{"compound": "Ar (100) on a V2O5 (001) substrate, coincidence cell 2", "method": "r²SCAN+rVV10 with HSE06 band edges", "valence offset (film less substrate) [eV]": -1.19, "conduction offset (film less substrate) [eV]": 6.39}
{"compound": "Cs2ZrCl6 (111) on a Cs2TeCl6 (111) substrate", "method": "r²SCAN+rVV10 with HSE06 band edges", "valence offset (film less substrate) [eV]": -1.21, "conduction offset (film less substrate) [eV]": 0.521}
{"compound": "CaTiO3 (001) on a ThO2 (110) substrate", "method": "r²SCAN+rVV10 with HSE06 band edges", "valence offset (film less substrate) [eV]": -0.883, "conduction offset (film less substrate) [eV]": -2.99}
{"compound": "GaS (0001) on a CrSBr (001) substrate", "method": "r²SCAN+rVV10 with HSE06 band edges", "valence offset (film less substrate) [eV]": 0.795, "conduction offset (film less substrate) [eV]": 1.34}